| Formula | Space group | System | Method | Result |
|---|---|---|---|---|
| Mg4Se3S | No. 121 | - | r2SCAN+rVV10 | net magnetic moment 0.00 μB/atom |
| Y4Bi2O | No. 139 | - | r2SCAN+rVV10 | formation energy -1.49 eV/atom |
| Ba2YF7 | No. 15 | - | DFT-HSE06 | calculated least direct gap 9.26 eV; calculated band gap with spin-orbit coupling 9.21 eV |
| CrZr2VN4 | No. 194 | (11-28) surface | DFT-r2SCAN | work function 3.37 eV |
| TiO2 | No. 12 | (110) surface | the study of adsorption in HSE06+D4 (starting from r2SCAN's structures) | adsorption energy of H by HSE06+D4 -0.02 eV |
| W3BeB3 | Cmcm | (113) surface | DFT-r2SCAN | work function 4.76 eV |
| perovskite DyGaO3 | - | - | DFT-r2SCAN | formation energy -3.01 eV/atom |
| La3InSe6 | P21212 | - | DFT-HSE06 | calculated band gap 1.42 eV |
| BaYZnFeO5 | No. 99 | - | DFT-HSE06 | volume 12.9 Å³/atom |
| HfZr2TiFe6Al2 | No. 156 | - | DFT-r2SCAN | mean energy of a set of vacancies 2.82 eV |
| In18WN20 | P21/m | - | DFT-r2SCAN | density 6.81 g/cm³; energy above competing phases 30 meV/atom; cohesive energy 3.87 eV/atom |
| Ba3MgAu5 | Pnma | - | DFT-r2SCAN | density 9.20 g/cm³; energy above competing phases 24 meV/atom; cohesive energy 3.52 eV/atom; states at Fermi level 0.44 per eV per atom |